Calculated properties

| Compound | Symmetry | Method | Remark | Result |
|---|---|---|---|---|
| tin silicide (SnSi<sub>5</sub>) | P3m1 | PET-OMat-S (machine-learned potential) | - | bulk modulus K 74 GPa |
| Cd<sub>2</sub>Hg<sub>2</sub>S<sub>3</sub>Te | P3m1 | PBE | doubtful | E<sub>form</sub> -0.30 eV/atom |